formula & space group & case & theory & remark & result \\
\hline
bare (0001) face of cobalt & - & reaction Ru(tmm)(CO)3 → Ru(tmm)(CO)2* + CO* (Ru(tmm)(CO)3 = tricarbonyl(trimethylenemethane)ruthenium) at a full inhibitor layer of acetylacetone (enol) (bound by Hacac → C5H7O2* + ½ H2; 2.7 per nm²), less one molecule per cell,, 1.47 nm² supercell, gas pressure 10 Pa & transition-state theory on r²SCAN+rVV10 & not checked against measurements; a higher saddle may lie on the way; from a constrained structure, not a true saddle; the product can fall back, so it assumes a further step that takes 1 s; with estimated vibrations & log10 of the net rate per site in s⁻¹ at 150 °C, for this reaction in the absence of competing ones -3.9; log10 of the net rate per site in s⁻¹ at 250 °C, for this reaction in the absence of competing ones -3.4; log10 of the net rate per site in s⁻¹ at 350 °C, for this reaction in the absence of competing ones -3.0 \\
monolayer MoS2, with one top S in 16 missing & - & etch step SF6(g) → F (on 3 Mo) + SF5 (near the surface, with no covalent bond to it), where the SF5 is held as an anion (SF6 breaking its S-F bond), 1.40 nm² cell & r²SCAN+rVV10 & - & zero-point energy term ΔZPE in the reaction barrier from the adsorbed state -0.11 eV; zero-point vibrational energy (ZPVE) contribution to the transition state energy relative to isolated reactants -0.10 eV; ZPE correction to the reactant adsorption energy 0.01 eV; ZPE(product) − ZPE(separated reactants) -0.14 eV \\
the gas-phase reaction SiF2 → SiF + F & - & - & PBE0-D3(BJ) & - & ΔH$_{r}$(T = 298 K) 621.4 kJ mol⁻¹; Δ$_{r}$S(298 K, 1 bar) 128 J/(mol K) \\
H_i in a-In-Ga-Zn-O (In:Ga:Zn = 5:1:6) & - & mean across sites & hybrid DFT (HSE06) & a learned potential made the glass; probably too shallow; leaves out levels buried in the valence band, so may be too shallow & occupied Kohn-Sham level of H relative to the CBM, charge state -1 -1.71 eV \\
formation of [Ta(NH$_{2}$O)(OH)$_{4}$(H$_{2}$O)] and H$_{2}$O from [TaO(OH)$_{3}$(H$_{2}$O)$_{2}$] and NH$_{2}$OH in aqueous solution & - & ligand, in any protonation state: hydroxylamine & r²SCAN-D4/SMD//B3LYP-D4 with no outer waters & not checked against measurements, and ωB97M-V/SMD's mean absolute error on binding constants is 8.1 log units & logarithmic equilibrium constant log K at 25 °C 7.5 \\
polar Pca2₁ phase of ZrO$_{2}$ with 3.12 cat.% Sr and compensating vacancies on 1.56% of O sites & - & (001) thin film under +1% biaxial strain, one quasirandom Zr$_{31}$SrO$_{63}$ supercell & r²SCAN+rVV10 & - & V/N$_{cation}$ 34.63 Å3; mean polar displacement of the anions from their fluorite sites 0.270 angstrom; mean in-plane stress (tensile positive) 4.0 GPa \\
reactant complex for HfI$_{4}$ + Si(OOH)(OSiH$_{3}$)$_{3}$ → Hf(OOSi(OSiH$_{3}$)$_{3}$)I3 + HI in the gas phase & - & singlet; second reactant: a molecular model of a hydroperoxide; surface modeled: silica & PBE0-D3(BJ)//ωB97X-D3(BJ) & not checked against measurements & relative enthalpy ΔH at 298 K (isolated reactants taken as zero) -77.8 kJ mol⁻¹ \\
amorphous InGaZnO4 with 6.9 OH per nm² & - & N atom (in C6H18N3Si; bonded to 2 C and Si; accepting an H bond from O; one of 3 alike) of reacted SiH(NMe2)3 (split into C6H18N3Si (on O) and H (on Ga)), coverage 0.86 per nm² & r²SCAN on r²SCAN+rVV10 geometries & one small patch, and a learned potential made the glass; the surface is metastable, as it has a lower form; other products may be lower & Bader effective charge of nitrogen in the ground state -1.55 e; Bader charge on N in the core-hole state, including the charge of the hole -1.33 e; screening electrons gained by the adsorbate with the core hole (Bader count, which overstates charge transfer) 0.12; range of initial-state N 1s core-level shifts among like atoms (max − min) 0.45 eV \\
SiCl$_{3}$CH$_{3}$* dissociation into CH$_{3}$* and SiCl$_{3}$* on Mo(110) & - & - & optB88-vdW//rev-vdW-DF2 & the same calculation in rev-vdW-DF2 missed its lab check; the path may rise further; only an estimate, as no saddle converged; further bonds break past the saddle & barrier height from the adsorbed reactant to the transition state 0.15 eV; transition-state energy relative to the gas-phase reactant -0.61 eV \\
monoclinic P21/c ZrO$_{2}$ with 6.25% cation-site Fe doping and 1.56% of O sites vacant for charge compensation & - & relaxed lattice parameters and positions (zero stress), one Zr$_{30}$Fe$_{2}$O$_{63}$ SQS, no configurational averaging & hybrid DFT (HSE06) & - & mean static dielectric constant at fixed strain 19.4; lowest principal low-frequency permittivity at constant strain, electronic plus ionic 16.9; median principal value of the static relative permittivity tensor, constant strain 20.2; highest principal static k value at fixed strain 21.3 \\
dipalladium silicide & P$\bar{6}$2m & V_Si–N complex, minimum-energy site among the crystallographically distinct Si positions & RPBE on rescaled r²SCAN geometries & not checked against measurements; the whole cell distorts, so it may depend much on the cell's size & log₁₀ c$_{v}$ for 50% N trapping at 100 °C (c$_{v}$ in vacancies per host atom) -6.5; log₁₀ c$_{v}$ for 50% N trapping at 400 °C (c$_{v}$ in vacancies per host atom) -3.8; log₁₀ c$_{v}$ for 50% N trapping at 800 °C (c$_{v}$ in vacancies per host atom) -2.6 \\
isolated neutral H–Kr atom pair & - & lowest-energy state found, zero impact parameter, as a function of c.m. collision energy & scalar-relativistic r²SCAN & not checked against measurements & closest-approach distance at 1000 eV 0.1728 angstrom; closest-approach distance at 3000 eV 0.0903 angstrom \\
InAs:Ge (F-43m, N_Ge = 2.8×10²⁰ cm⁻³, 1.56% of As sites) & - & neutral dopants in a periodic supercell, lattice constants fixed at the undoped r2SCAN+rVV10 values, without SOC & DFT (r2SCAN) & not checked against measurements & doping-induced valence band edge shift (aligned at the host cores) 0.074 eV; band-unfolding weight of the VBM state 91 %; Ge character at the top of the valence band 5.2 %; host-core-aligned shift of the conduction band minimum (CBM) with doping 0.039 eV; remaining spectral weight at the bottom of the conduction band 99 %; atom-projected weight of Ge at the conduction band edge E$_{C}$ 0.7 % \\
bare Ge(100) in the p(2×2) buckled-dimer reconstruction & - & O atom (bonded to C, and to Ge of the surface; accepting an H bond from O) of intact adsorbed acetylacetone (enol), θ = 0.78 nm⁻² & PBEsol ΔSCF on r²SCAN+rVV10 geometries & - & O 1s binding energy (referenced to the vacuum level of the adsorbate-free surface, calibrated to one measured line) 536.09 eV \\
hexagonal SiC (4H, P6₃mc) containing 7.6×10²⁰ Sn atoms/cm³ in place of 1.56% of the C atoms & - & periodically repeated neutral dopants, h site coordinated by 4 Si, r2SCAN lattice constants of the pristine host, site symmetry 3m, no SOC & TASK on r²SCAN geometries & not checked against measurements; another form is close in energy, and other methods may prefer it & doping-induced shift of the lowest sublevel of the split valence band edge -0.144 eV; VBM spectral weight (lowest split component) 80 %; doping shift ΔE$_{v}$ of the second-lowest-energy component of the split VB edge 1.049 eV; share of the valence-band-edge spectral weight in the second-lowest split level 16 % \\
3C-carborundum & - & interstitial ruthenium & hybrid DFT (HSE06) & a lower state may be missing; a less sure level; may be too deep; less sure for a partly filled d or f shell; this method missed its lab check & (+/2+) defect level above the top of the valence band 1.90 eV; (+/2+) defect level below the bottom of the conduction band 0.33 eV \\
WAlB & Cmcm & r2SCAN structure, axes c < a < b & PBEsol + Boltzmann transport with a constant relaxation time & the same calculation in r2SCAN missed its lab check on Hall coefficients for a constant mean free path; a component's sign depends on the scattering that is assumed; so anisotropic that a polycrystal's value can lie far from the mean & 295 K ordinary Hall coeff. (low field, B along a, − for electrons, + for holes) -8.91 ×10⁻¹⁰ m³/C; low-field ordinary Hall constant at 295 K for a field applied along the b direction (positive if hole-like) -2.71 ×10⁻¹⁰ m³/C; ordinary weak-field Hall coefficient at 295 K with the field along the c axis (negative for electron-like carriers) -6.47 ×10⁻¹⁰ m³/C; ordinary R$_{H}$ at 295 K (low-field limit, directional average, negative if electron-like) -6.03 ×10⁻¹⁰ m³/C \\
Si substituting for Al at the Σ5 (310)[001] symmetric tilt grain boundary in RuAl with the CsCl structure & - & one solute per 0.84 nm² of boundary area & DFT (PBEsol) & not checked against measurements & minimum segregation energy over all sites, relative to a substitutional site in bulk RuAl (negative if bound) -0.27 eV \\
niobium(III) nitride & P$\bar{6}$m2 & molybdenum diffusing interstitially & DFT (r2SCAN) & - & net Bader charge of the Mo atom in the transition state 0.60 e; Mo magnetic moment at the saddle point 0.0 Bohr magnetons; transition-state relaxation volume 25.3 Å3; minimum Mo-N distance at the transition state 1.85 angstrom; minimum Mo-Nb distance at the transition state 2.17 angstrom \\
I atom loss from gas-phase SiH$_{2}$BrI⁻ to give SiH$_{2}$Br⁻ & - & - & ωB97M-V//ωB97X-D3(BJ) & not checked against measurements & ΔE of dissociation at 0 K 1.94 eV \\
CI/Ru(0001) adsorption system & - & - & rev-vdW-DF2 & - & adsorbate net charge from Bader charge analysis -0.56 e; adsorbate-induced work function change, one adsorbate per 1.02 nm² -0.14 eV; wavenumber of the stiffest harmonic adsorbate mode 645 1/cm \\
elementary step SiCl$_{3}$N(C(CH$_{3}$)(NCH(CH$_{3}$)$_{2}$))(CH(CH$_{3}$)$_{2}$)* → SiCl$_{2}$N(C(CH$_{3}$)(NCH(CH$_{3}$)$_{2}$))(CH(CH$_{3}$)$_{2}$)* + Cl* over CoSi$_{2}$(111) with Si termination & - & - & optB88-vdW//rev-vdW-DF2 & the same calculation in rev-vdW-DF2 missed its lab check & transition-state energy relative to the gas-phase reactant 0.58 eV \\
one Bi atom on free-standing monolayer 1H-MoS2 with a 21.8° tilt boundary of pentagons and heptagons, with Mo-Mo bonds & - & - & HSE06+rVV10 on r²SCAN+rVV10 geometries & the same calculation in r2SCAN+rVV10 missed its lab check & E$_{b}$ at the lowest-energy site, relative to the free atom (positive = bound) 2.51 eV; saddle-point energy for permeation relative to the free atom 0.99 eV; most favorable site energy, adatom on the perfect sheet as reference -2.14 eV; transition-state energy of through-layer migration, adatom on the pristine layer as reference 1.35 eV \\
isolated neutral Mn–Cu atom pair & - & spin-polarized (unrestricted), lowest state found & scalar-relativistic LDA & unlike r2SCAN's & net number of unpaired electrons at 1.2 Å 2 \\
amorphous multicomponent oxide with In, Ga and Zn cations in a mole ratio of 2:1:1 & - & O atom (bonded to 1 In, 1 Ga and 2 Zn; to 1 In, 1 Ga and 1 Zn without the defect; 2.50 Å from the defect) at an O vacancy holding two H (charge 0; as two H on metals; the missing O was bonded to 1 In, 1 Ga and 1 Zn; nearest metals Zn at 1.5 Å, Ga at 2.0 Å, In at 2.2 Å, Ga at 2.8 Å and Zn at 3.7 Å) & DFT (r2SCAN) & not checked against measurements; a learned potential made the glass; with the core hole its sign may differ & initial-state oxygen 1s core-electron binding energy minus its mean value in the film without defects -0.14 eV; change in the atom's initial-state O 1s binding energy on introducing the defect 0.07 eV \\
anatase TiO2 with 2 Sc for Ti and 2 Ta for Ti in 8 formula units & - & lowest arrangement found, stress-free, space group P-1, the ideal anatase cell's axes a ≤ b & PBEsol on r²SCAN+rVV10 geometries & not checked against measurements & average Born effective charge of Ti along the a axis 6.34 e; average Ti Born charge Z* parallel to b 6.56 e; site-averaged BEC of Ti along c 5.06 e; average Born effective charge of Sc along the a axis 4.59 e; average Sc Born charge Z* parallel to b 4.33 e; site-averaged BEC of Sc along c 4.32 e \\
the reactant complex of the gas-phase oxidative addition Ru(C2H5)Cp(CO) + NH3 → RuH(C2H5)(NH2)Cp(CO) & - & singlet & ωB97X-D3(BJ) & - & ΔS with respect to the free reactants at 298 K and 1 bar -139.7 J/(mol K); net Hirshfeld charge on the first reactant moiety -0.23 e \\
the gas-phase dissociative ionization e⁻ + InMe2(NEt2) → InMe(NEt2) + CH3⁺ + 2 e⁻ & - & - & PBE0-D3(BJ)//ωB97X-D3(BJ) & not checked against measurements & thermodynamic energy threshold E$_{thr}$ at 0 K 12.60 eV \\
a shorted capacitor of tetragonal (P4mm) BaTiO3 (001) between Ni-ended NiAl(001) electrodes & - & 17 cation planes thick, ending in BaO, CsCl-type NiAl strained to fit the film, abrupt single-domain model & PBEsol on r²SCAN+rVV10 geometries & not checked against measurements & out-of-plane electric field E$_{z}$ inside the film (negative if antiparallel to P) -0.6 MV/cm \\
amorphous In-Ga-Zn oxide (In:Ga:Zn = 10:1:1) & - & In atom (neighbours O at 2.13, 2.19, 2.20, 2.23 and 2.26 Å; H at 1.92 Å; nearest metal In at 3.22 Å; 1.92 Å from the defect) at an O vacancy holding one H (charge +1; as H on metal; the missing O was bonded to 2 In, 1 Ga and 1 Zn; nearest metals In at 2.1 Å, Zn at 2.2 Å, In at 2.2 Å, Ga at 2.4 Å and In at 3.6 Å) & HSE06 on r²SCAN geometries & such values missed their lab check, which had only other elements; a learned potential made the glass & nuclear quadrupole interaction constant C_Q(¹¹⁵In) 134 MHz; EFG tensor asymmetry 0.67 \\
4H-SiC (P63mc) with B on 6.25% of the Si sites (3.0×10²¹ cm⁻³) & - & periodic array of neutral dopants, site beside 4 C (hexagonal), at the undoped r2SCAN lattice, site symmetry 3m, no spin-orbit coupling & TASK on r²SCAN geometries & the same calculation in HSE06 missed its lab check; another form is close in energy, and other methods may prefer it & calculated change in the gap between the host-like VBM and CBM on doping -0.097 eV \\
epsilon-ZrH2 & I4/mmm & r2SCAN structure & r²SCAN+SOC + Boltzmann transport with a constant mean free path & not checked against measurements & three-axis average of the transverse orbital MR at a field-mean free path product of 100 T nm 1.5 %; three-axis average of the transverse orbital MR at a field-mean free path product of 1000 T nm 72 %; longitudinal orbital magnetoresistance Δρ/ρ at Bℓ = 100 T nm, averaged over three axes 0.75 %; longitudinal orbital magnetoresistance Δρ/ρ at Bℓ = 1000 T nm, averaged over three axes 24 % \\